{"compound": "K2NaBN2", "space_group": "No. 12", "method": "hybrid DFT (HSE06)", "magnetic moment per atom [μ_B/atom]": 0.00}
{"compound": "AlTiO3(OH)", "space_group": "No. 6", "method": "DFT (r2SCAN)", "magnetic moment per atom [μ_B/atom]": 0.00}
{"compound": "Zr4CoGe", "space_group": "No. 97", "method": "DFT (r2SCAN)", "magnetic moment per atom [μ_B/atom]": 0.00}
{"compound": "RaAsS3", "space_group": "No. 36", "method": "r²SCAN+rVV10", "magnetic moment per atom [μ_B/atom]": 0.00}
{"compound": "Li2VO2N", "space_group": "No. 20", "method": "r²SCAN+rVV10", "magnetic moment per atom [μ_B/atom]": 0.00}
{"compound": "YIrC", "space_group": "No. 198", "method": "DFT (r2SCAN)", "magnetic moment per atom [μ_B/atom]": 0.00}
{"compound": "ZnTi(BO3)2", "space_group": "No. 148", "method": "DFT (r2SCAN)", "magnetic moment per atom [μ_B/atom]": 0.00}
{"compound": "Zr2PH2", "space_group": "No. 164", "method": "DFT (r2SCAN)", "magnetic moment per atom [μ_B/atom]": 0.00}
{"compound": "Th3In", "space_group": "No. 91", "method": "DFT (r2SCAN)", "magnetic moment per atom [μ_B/atom]": 0.00}
{"compound": "NaAgBi2S4", "space_group": "No. 12", "method": "DFT (r2SCAN)", "magnetic moment per atom [μ_B/atom]": 0.00}
{"compound": "Sm3AgSnS7", "space_group": "No. 173", "method": "DFT (r2SCAN)", "remark": "4f moments left out", "magnetic moment per atom [μ_B/atom]": 0.00}
{"compound": "LiGe2As3", "space_group": "Cc", "method": "DFT (r2SCAN)", "magnetic moment per atom [μ_B/atom]": 0.00}
{"compound": "Mo2CuB3", "space_group": "No. 187", "method": "DFT (r2SCAN)", "magnetic moment per atom [μ_B/atom]": 0.00}
{"compound": "Rb2Ge2Se5", "space_group": "No. 15", "method": "r²SCAN+rVV10", "magnetic moment per atom [μ_B/atom]": 0.00}
{"compound": "GeNCl", "space_group": "No. 59", "method": "r²SCAN+D4", "magnetic moment per atom [μ_B/atom]": 0.00}
{"compound": "KAu5", "space_group": "No. 191", "method": "r²SCAN+rVV10", "magnetic moment per atom [μ_B/atom]": 0.00}
{"compound": "Li5Sc6Mg2Al5", "space_group": "P4/mmm", "method": "DFT (PBEsol)", "magnetic moment per atom [μ_B/atom]": 0.00}
{"compound": "KTlAl2Te4", "space_group": "No. 9", "method": "DFT (r2SCAN)", "magnetic moment per atom [μ_B/atom]": 0.00}
{"compound": "SrLa2Sc2O7", "space_group": "No. 139", "method": "DFT (r2SCAN)", "magnetic moment per atom [μ_B/atom]": 0.00}
{"compound": "KTeOF3", "space_group": "No. 86", "method": "DFT (r2SCAN)", "magnetic moment per atom [μ_B/atom]": 0.00}
{"compound": "PdAgH2", "space_group": "R-3m", "method": "DFT (PBEsol)", "magnetic moment per atom [μ_B/atom]": 0.00}
{"compound": "NaPd3HgS2", "space_group": "R-3m", "method": "DFT (r2SCAN)", "magnetic moment per atom [μ_B/atom]": 0.00}
{"compound": "Li3La", "space_group": "No. 63", "method": "DFT (r2SCAN)", "magnetic moment per atom [μ_B/atom]": 0.00}
{"compound": "Ag2ZrCl6", "space_group": "No. 162", "method": "r²SCAN+D4", "magnetic moment per atom [μ_B/atom]": 0.00}